First-principles data

crystal  symmetry  case  theory  remark  result
InGaZnO4  P2/m  Ga on Zn's site next to a vacancy of O, with its cations ordered, on the O site with 3 In + 1 Zn neighbours at a mean 2.12 Å, net spin 0 μB at charge +3 and 1 μB at charge +2  HISS  one charge is never the lowest (negative U); the pair isn't bound at some charges; from an extrapolated curve; such barriers missed their lab check, and real ones can be far lower  classical barrier for electron capture at charge state +3 (configuration-coordinate diagram) 0.00 eV; electron capture barrier from Marcus theory (initial charge state +3) 0.00 eV; activation barrier for capture of a hole at charge +2, Marcus model 1.15 eV
monoclinic HfO2  P21/c  Li on Hf's site, net spin 1 μB at charge -2 and 0 μB at charge -3  DD-r²SCAN  one charge is never the lowest (negative U); the host also self-traps holes; from an extrapolated curve; such barriers missed their lab check, and real ones can be far lower  classical hole trapping barrier from configuration-coordinate potential energy curves, defect charge -3 before capture 0.05 eV; activation barrier for capture of a hole at charge -3, Marcus model 0.03 eV
m-ZrO2  -  F in an interstitial position, μ_tot(q = +1) = 2 μB, μ_tot(q = 0) = 1 μB, q = +1 in a metastable atomic configuration  HISS  the same atoms are lower as another defect; the carrier changes its orbital on the way; the host also self-traps holes; from an extrapolated curve; such barriers missed their lab check, and real ones can be far lower  classical hole trapping barrier from configuration-coordinate potential energy curves, defect charge 0 before capture 0.06 eV
wurtzite GaN  P63mc  Pd on Ga's site, net spin 3 μB at charge 0 and 2 μB at charge -1  DFT-r2SCAN  from an extrapolated curve; such barriers missed their lab check, and real ones can be far lower  classical barrier for electron capture at charge state 0 (configuration-coordinate diagram) 0.04 eV